* V6O13 [C2/m]: r2SCAN+D4 formation energy -2.63 eV/atom [experiment: formation enthalpy = -4455 kJ/mol]
* orthorhombic CuGeO3 [Pmma]: PBE+D3 formation energy -1.16 eV/atom